DFT results

We ran ωB97X-D3(BJ) on gaseous Ti(OiPr)2⁺ (doublet, cation of: diisopropoxotitanium) and found that its distance between the central Ti atom and a coordinating O atom is 1.739 Å and its O–Ti–O valence angle is 130 deg.